formula, symmetry, case, method, remark, energy of formation for net charge +1 with the electron chemical potential at the VBM [eV], energy of formation for net charge 0 with the electron chemical potential at the VBM [eV], energy of formation for net charge -1 with the electron chemical potential at the VBM [eV], defect formation energy at mid-gap [eV]
2H-MoTe2, P63/mmc, "I on Te's site, in the growth that favours it most, with chemical potentials relative to the elements of -1.06 eV for I and -0.35 eV for Te", r2SCAN+rVV10 with HSE06 band edges, not checked against measurements, 0.86, 1.88, 3.09, 1.46